First-principles data

[transition-state theory on r²SCAN+rVV10] F-covered amorphous SiO2 (4.1 F atoms/nm²), ligand transfer F* + HBr → Br* + HF, which hands Br to a top Si atom (originally bonded to 3 O and 1 F), surface unit cell of 1.45 nm² (remark: this method missed its lab check on barriers; one patch of a glass that a learned potential made; the surface is metastable, as it has a lower form): log10 of the rate per empty site in s⁻¹ for gas-phase reactant at 1 Torr crossing the barrier at 150 °C = -16.4, log10 of the rate per empty site in s⁻¹ for gas-phase reactant at 1 Torr crossing the barrier at 250 °C = -12.8, log10 of the rate per empty site in s⁻¹ for gas-phase reactant at 1 Torr crossing the barrier at 350 °C = -10.3, log10 of the surface reaction rate constant in s⁻¹ at 150 °C, from the adsorbed state = -11.0, log10 of the surface reaction rate constant in s⁻¹ at 250 °C, from the adsorbed state = -6.7, log10 of the surface reaction rate constant in s⁻¹ at 350 °C, from the adsorbed state = -3.8
[transition-state theory on rev-vdW-DF2//r²SCAN+rVV10] Ge(100)-(2×1), with one Cl on each dimer atom, etch step (*Ge)GeCl3 + Br(g) → *Ge• + GeBrCl3(g) (Br• breaking the last Ge-Ge back bond; once the site has reacted with 2 Cl2), 1.28 nm² cell (remark: r2SCAN+rVV10 missed its lab check on barriers; includes the strain of a crowded layer; semilocal DFT tends to lower or remove radicals' barriers; without the halogen atom's spin-orbit coupling): log10 of the rate per empty site in s⁻¹ for gas-phase reactant at 1 Torr crossing the barrier at 25 °C = 4.8, log10 of the rate per empty site in s⁻¹ for gas-phase reactant at 1 Torr crossing the barrier at 250 °C = 4.5, log10 of the rate per empty site in s⁻¹ for gas-phase reactant at 1 Torr crossing the barrier at 600 °C = 4.4
[transition-state theory on RPBE//r²SCAN+rVV10] hydrogen-passivated silicon (110) surface outside the reaction site, reaction GeH4(g) → GeH3* + H* (dissociative adsorption) at two top atoms that face each other across a trough (bare Si and bare Si), surface cell area 1.25 nm² (remark: r2SCAN+rVV10 missed its lab check on barriers; a barrierless path may exist; the saddle may be that of another motion): base-10 logarithm of the per-site rate (s⁻¹, per free site) of barrier crossing from the gas at 1 Torr and 400 °C = 0.2, base-10 logarithm of the per-site rate (s⁻¹, per free site) of barrier crossing from the gas at 1 Torr and 600 °C = 0.8, base-10 logarithm of the per-site rate (s⁻¹, per free site) of barrier crossing from the gas at 1 Torr and 800 °C = 1.3, base-10 logarithm of the per-site rate (s⁻¹, per free site) of barrier crossing from the gas at 1 Torr and 1000 °C = 1.6
[transition-state theory on HSE06-D3(BJ)//r²SCAN+rVV10] Si0.5Ge0.5(100)-(2×1), with one Cl on each dimer atom, etch step (*Ge)2SiCl2 + H(g) → (*Ge)SiHCl2 + *Ge• (H• breaking the Si-Ge back bond, from the Si side; once the site has reacted with 1 Cl2), at a site with one Si that starts bonded to Cl at 2.03, Cl at 2.09, Ge at 2.37 and Ge at 2.43 Å, whose 2.43 Å bond breaks, 1.22 nm² cell (remark: this method missed its lab check on barriers; a lower path may exist; for an etchant aimed at that atom, though a free one may go elsewhere; includes the strain of a crowded layer; one random arrangement of the alloy; semilocal DFT tends to lower or remove radicals' barriers; the saddle may be that of another motion): log10 reaction rate (s⁻¹ per free site, from gas, 1 Torr, 25 °C) = 3.8, log10 reaction rate (s⁻¹ per free site, from gas, 1 Torr, 250 °C) = 4.3, log10 reaction rate (s⁻¹ per free site, from gas, 1 Torr, 600 °C) = 4.7